Computed values

NH₂ on the clean, siloxane-closed (0001) surface of α-quartz SiO₂ (molecular adsorption, coverage 0.70 nm⁻²) was studied in r²SCAN+rVV10, where its minimum non-bonding separation of adsorbate N from surface O equals 2.88 Å and its largest change in N-H bond length on adsorption equals 0.001 Å.
NF2 adsorbed on hydroxylated α-Al2O3(0001), with 15.3 bridging OH per nm² (coverage 0.73 per nm², intact) was studied in r²SCAN+rVV10, where its minimum non-bonding separation of adsorbate N from surface O equals 2.79 Å and its largest change in F-N bond length on adsorption equals 0.008 Å.